DFT results

1. K2MgSnTe4 (I-42m): the study of doping limits (r2SCAN+rVV10, against HSE06's band edges) n-type doping limit below the conduction-band bottom -0.21 eV, p-type doping limit above the valence-band top 0.24 eV, higher doping limit 0.24 eV
2. In₂Mg₃Se₆ (R3): the study of doping limits (r2SCAN+rVV10, against HSE06's band edges) n-type doping limit below the conduction-band bottom 0.08 eV, p-type doping limit above the valence-band top 0.97 eV, higher doping limit 0.97 eV
3. Pr₂CaTe₄ (P2/m): the study of doping limits (r2SCAN+rVV10, against HSE06's band edges) n-type doping limit below the conduction-band bottom -0.53 eV, p-type doping limit above the valence-band top 0.71 eV
4. CaBaSi (Pnma): the study of doping limits (r2SCAN, against HSE06's band edges) n-type doping limit below the conduction-band bottom -0.811 eV
5. Ho₉NaSi₆O₂₆ (P3): the study of doping limits (r2SCAN, against HSE06's band edges) n-type doping limit below the conduction-band bottom 2.21 eV, p-type doping limit above the valence-band top 2.03 eV
6. NaSCN (Pnma): the study of doping limits (r2SCAN, against HSE06's band edges) n-type doping limit below the conduction-band bottom 2.18 eV, p-type doping limit above the valence-band top 1.16 eV, higher doping limit 2.18 eV
7. AlAuTeS (Cc): the study of doping limits (r2SCAN+rVV10, against HSE06's band edges) n-type doping limit below the conduction-band bottom 0.83 eV, p-type doping limit above the valence-band top 0.24 eV
8. ZrAg₂Cs₂Te₄ (C222): the study of doping limits (r2SCAN+rVV10, against HSE06's band edges) n-type doping limit below the conduction-band bottom 0.31 eV, p-type doping limit above the valence-band top 0.30 eV, higher doping limit 0.31 eV
9. MgCu₂SiSe₂S₂ (C2): the study of doping limits (r2SCAN, against HSE06's band edges) n-type doping limit below the conduction-band bottom 1.40 eV, p-type doping limit above the valence-band top 0.09 eV, higher doping limit 1.40 eV
10. Ge₃TeSe₂ (P3m1): the study of doping limits (r2SCAN+rVV10, against HSE06's band edges) n-type doping limit below the conduction-band bottom 0.59 eV, p-type doping limit above the valence-band top -0.50 eV
11. Sc₄YLa₃O₁₂ (Pm): the study of doping limits (r2SCAN, against HSE06's band edges) n-type doping limit below the conduction-band bottom 0.43 eV, p-type doping limit above the valence-band top 0.89 eV, lower doping limit 0.43 eV
12. GaHgSbTe (R3m): the study of doping limits (r2SCAN+rVV10, against HSE06's band edges) n-type doping limit below the conduction-band bottom -0.34 eV, p-type doping limit above the valence-band top 0.17 eV, lower doping limit -0.34 eV